r²SCAN predicts that orthorhombic CdZn2Se3 (Imm2, #44) (pressurized to 2 GPa) has a total (electronic + ionic) dielectric constant of 9.4. TM gives rhombohedral Cd2HfSnO6 (R3, #146) (-3% equibiaxial strain in (0001)) an average volume per atom of 12.3 Å3/atom. MACE-MPA-0 (machine-learned potential) gives monoclinic CoSnSi (P21/m, #11) a Voigt–Reuss–Hill shear modulus of 28.22 GPa, a VRH Young's modulus of 75.88 GPa, a VRH Poisson's ratio of 0.344, a longitudinal wave velocity of the polycrystalline aggregate of 4.065 km/s, an isotropic aggregate VS of 1.981 km/s and an elastic Debye temperature θD of 263.9 K. PET-MAD-S 1.6 (machine-learned potential) gives RbKBr2 (Fm-3m) an average volume per atom of 33.6 Å3/atom. GGA-PBEsol predicts that tetragonal GdAgGa2Al (I-4m2, #119) has a density of states N(E) averaged over approximately EF ± 0.2 eV of 0.291 states/eV per atom, a spin polarization near the Fermi level of -26.92 %, a Voigt–Reuss–Hill shear modulus of 55.16 GPa, a VRH Young's modulus of 137.3 GPa, a stiffness matrix element C11 of 148.6 GPa and a stiffness matrix element C12 of 49.65 GPa. SevenNet-l3i5 (machine-learned potential) gives tetragonal LaLiOSe (P4/nmm, #129) a compression modulus of 56 GPa. PET-MAD-S 1.6 (machine-learned potential) gives rhombohedral BeCd4S2Te3 (R3m, #160) a compression modulus of 47 GPa. HSE gives rhombohedral Na2LiAg3C6 (R32, #155) (+0.75% [11-20] uniaxial strain) a calculated lowest direct band-gap energy E_dir of 3.518 eV. MACE-MPA-0 (machine-learned potential) gives rhombohedral Na3VS3Se (R3m, #160) a lowest zone-centre optic mode frequency (negative when imaginary) of 51.39 cm^-1. r²SCAN predicts that orthorhombic Ti2GaGe3 (Amm2, #38) ((001)-plane biaxial strain: +2.4%, cell clamped out of plane) has an avg. NN distance rNN of 2.659 angstrom, a minimum first-shell coordination distance d_min of Ge of 2.621 angstrom and a distance from Ge to its farthest first-shell neighbor of 3.250 angstrom. r²SCAN predicts that monoclinic Zn3BiI3 (Pm, #6) (remark: doubtful) has an average high-frequency dielectric constant of 6.486 and a static refractive index n(0) averaged over directions of 2.547. r²SCAN predicts that orthorhombic Al2In3N5 (Imm2, #44) has a density of 5.846 g/cm^3, an avg. NN distance rNN of 1.974 angstrom, a cell length a of 3.330 angstrom, a cell parameter along the b axis of 16.75 angstrom, a cell length c of 4.770 angstrom and an average nearest-neighbor distance at the 4-coordinate In site of 2.155 angstrom. rVV10 gives LaZrBi (P4/nmm) an average volume per atom of 30.0 Å3/atom. HSE gives KNaZnTe2 (I-4m2) a calculated energy gap of 1.86 eV. HSE gives tetragonal WPdNi2 (I-4m2, #119) a density of states N(E) averaged over approximately EF ± 0.2 eV of 0.474 states/eV per atom and an average band velocity magnitude at EF of 4.547 10⁵ m/s. r2SCAN+SOC predicts that rhombohedral PdAu2Sn4 (R-3m, #166) (+2% [0001] uniaxial strain) has an average volume per atom of 23.0 Å3/atom.